Simulation summary

Formula  Space group  System  Method  Specific surface energy [J/m²]
GeSc2SeTe3  Imm2  (010) slab, 8.7 Å film  DFT-r2SCAN  0.3